[DFT (r2SCAN)] ScAlP2 (space group P3m1): net moment = 0.00 μB/atom
[r²SCAN+U] radium cerium platinum oxide (Ra2CePtO6) (space group P63/mmc, #194): net moment = 0.00 μB/atom
[DFT (r2SCAN)] manganese arsenide (Mn2As) (space group F-43m, #216): net moment = 0.33 μB/atom
[DFT (r2SCAN)] O7TeZn4 (space group F-43m, #216): net moment = 0.00 μB/atom
[r²SCAN+rVV10] CsTi3Pb2Bi3 intermetallic (space group P-3m1, #164) (remark: the magnetic order is undecided): net moment = 0.27 μB/atom
[DFT (r2SCAN)] B23HNb11V (space group P1, #1): net moment = 0.00 μB/atom
[DFT (r2SCAN)] GeOs2Si (space group P21, #4): net moment = 0.00 μB/atom
[DFT (r2SCAN)] scandium hafnium tantalum nitride (Sc3Hf4TaN8) (space group R-3m, #166): net moment = 0.00 μB/atom
[r²SCAN+rVV10] B2Ba5N6Si (space group Imm2, #44): net moment = 0.00 μB/atom
[DFT (r2SCAN)] lithium mercury aluminum sulfide (Li2HgAl2S5) (space group C2, #5): net moment = 0.00 μB/atom
[r²SCANh] SrZn15S16 (space group Pmn21): net moment = 0.00 μB/atom
[r²SCAN+rVV10] CeClTe (space group Pnma, #62) (remark: the magnetic order is undecided): net moment = 0.00 μB/atom
[DFT (r2SCAN)] rhodium titanium vanadium sulfide (RhTi3V4S14) (space group P1, #1) (remark: the magnetic order is undecided): net moment = 0.32 μB/atom
[r²SCAN+rVV10] barium nickel germanide (BaNi2Ge2) (space group I4/mmm, #139): net moment = 0.00 μB/atom
[DFT (r2SCAN)] scandium cobalt gallium germanide (Sc4Co2GaGe) (space group P4/mmm, #123): net moment = 0.28 μB/atom
[r²SCAN+D4] tantalum tungsten selenide (TaWSe4) (space group P2/m, #10): net moment = 0.00 μB/atom
[DFT (r2SCAN)] thallium protactinium oxide (TlPa7O19) (space group P-6c2, #188): net moment = 0.00 μB/atom
[DFT (r2SCAN)] Ag3Cd2ScSn12Te18 (space group P2/m, #10): net moment = 0.00 μB/atom
[DFT (r2SCAN)] plutonium molybdenum sulfide (PuMo6S8) (space group R-3, #148): net moment = 0.00 μB/atom
[DFT (r2SCAN)] Mn8Ir9Au5Al4 (space group Amm2): net moment = 0.00 μB/atom
[DFT (r2SCAN)] Mg4BeGa4 intermetallic (space group C2/m, #12): net moment = 0.00 μB/atom
[DFT (r2SCAN)] monoclinic CoGe: net moment = 0.00 μB/atom
[DFT (r2SCAN)] aluminum tungsten nitride (Al4W3N8) (space group P63/mmc, #194): net moment = 0.00 μB/atom
[r²SCAN+rVV10] tin sulfide (SnS) (space group P21/m, #11): net moment = 0.00 μB/atom